formula, space group, functional, result
Cr2CoCeO8, Cm, r2SCAN+U shifted to the HSE06 gap, long-wavelength refractive index 2.26; high-frequency relative permittivity 5.09; RI at 589 nm 2.79; optical anisotropy Δn in the long-wavelength limit 0.215; birefringence at 589 nm 0.636; absorption threshold for vertical transitions at α = 1 μm⁻¹ 1.91 eV
Ta3GdO9, P-1, r2SCAN shifted to the HSE06 gap, long-wavelength refractive index 2.10; high-frequency relative permittivity 4.43; RI at 589 nm 2.16; optical anisotropy Δn in the long-wavelength limit 0.022; birefringence at 589 nm 0.025; Abbe no. 28
Rb4ThMo4O16, C2/c, r2SCAN shifted to the HSE06 gap, long-wavelength refractive index 1.86; high-frequency relative permittivity 3.47; RI at 589 nm 1.90; optical anisotropy Δn in the long-wavelength limit 0.015; birefringence at 589 nm 0.016; Abbe no. 32
AgCsTeF6, P1, r2SCAN shifted to the HSE06 gap, long-wavelength refractive index 1.57; high-frequency relative permittivity 2.46; RI at 589 nm 1.59; optical anisotropy Δn in the long-wavelength limit 0.068; birefringence at 589 nm 0.074; Abbe no. 46
Cs2AgBaBr5, Cmc21, r2SCAN+rVV10 shifted to the HSE06 gap, long-wavelength refractive index 1.76; high-frequency relative permittivity 3.10; RI at 589 nm 1.79; optical anisotropy Δn in the long-wavelength limit 0.025; birefringence at 589 nm 0.029; Abbe no. 31
magnesium sesquicarbide, C2/m, r2SCAN shifted to the HSE06 gap, long-wavelength refractive index 2.62; high-frequency relative permittivity 6.88; RI at 589 nm 2.84; optical anisotropy Δn in the long-wavelength limit 1.116; birefringence at 589 nm 1.396; absorption threshold for vertical transitions at α = 1 μm⁻¹ 3.11 eV
CoAgS2, P6_3/mmc, r2SCAN shifted to the HSE06 gap, long-wavelength refractive index 3.17; high-frequency relative permittivity 10.1; RI at 589 nm 3.76; optical anisotropy Δn in the long-wavelength limit 0.022; birefringence at 589 nm 0.100; absorption threshold for vertical transitions at α = 1 μm⁻¹ 2.31 eV
KAg2HfF8, P-1, r2SCAN shifted to the HSE06 gap, long-wavelength refractive index 1.89; high-frequency relative permittivity 3.58; RI at 589 nm 1.37; optical anisotropy Δn in the long-wavelength limit 0.868; birefringence at 589 nm 0.784; absorption threshold for vertical transitions at α = 1 μm⁻¹ 1.25 eV
Cr2PbBaO8, C2/m, r2SCAN shifted to the HSE06 gap, long-wavelength refractive index 2.07; high-frequency relative permittivity 4.30; RI at 589 nm 2.18; optical anisotropy Δn in the long-wavelength limit 0.099; birefringence at 589 nm 0.125; Abbe no. 13
PuK2I4Br2, C2/m, r2SCAN+rVV10 shifted to the HSE06 gap, long-wavelength refractive index 2.06; high-frequency relative permittivity 4.25; RI at 589 nm 2.24; optical anisotropy Δn in the long-wavelength limit 0.127; birefringence at 589 nm 0.512; absorption threshold for vertical transitions at α = 1 μm⁻¹ 1.70 eV
actinium bromide, P6_3/m, r2SCAN+rVV10 shifted to the HSE06 gap, long-wavelength refractive index 1.96; high-frequency relative permittivity 3.85; RI at 589 nm 2.01; optical anisotropy Δn in the long-wavelength limit 0.034; birefringence at 589 nm 0.036; Abbe no. 32
MgCuCsS2, Cmme, r2SCAN+rVV10 shifted to the HSE06 gap, long-wavelength refractive index 2.05; high-frequency relative permittivity 4.19; RI at 589 nm 2.12; optical anisotropy Δn in the long-wavelength limit 0.047; birefringence at 589 nm 0.056; Abbe no. 19
Ga2GeSe, I-42d, r2SCAN shifted to the HSE06 gap, long-wavelength refractive index 3.35; high-frequency relative permittivity 11.2; RI at 589 nm 4.13; optical anisotropy Δn in the long-wavelength limit 0.074; birefringence at 589 nm 0.309; absorption threshold for vertical transitions at α = 1 μm⁻¹ 1.25 eV
InLaTe2, R-3m, r2SCAN+rVV10 shifted to the HSE06 gap, long-wavelength refractive index 3.14; high-frequency relative permittivity 9.85; RI at 589 nm 3.86; optical anisotropy Δn in the long-wavelength limit 0.096; birefringence at 589 nm 0.148; absorption threshold for vertical transitions at α = 1 μm⁻¹ 1.71 eV
YMoO4, C2/c, r2SCAN+U shifted to the HSE06 gap, long-wavelength refractive index 2.25; high-frequency relative permittivity 5.08; RI at 589 nm 2.35; optical anisotropy Δn in the long-wavelength limit 0.141; birefringence at 589 nm 0.172; absorption threshold for vertical transitions at α = 1 μm⁻¹ 2.84 eV
BiGaPd2Zr2, I-42d, r2SCAN shifted to the HSE06 gap with spin–orbit coupling, long-wavelength refractive index 4.48; high-frequency relative permittivity 20.1; RI at 589 nm 5.21; optical anisotropy Δn in the long-wavelength limit 0.019; birefringence at 589 nm 0.433; absorption threshold for vertical transitions at α = 1 μm⁻¹ 1.00 eV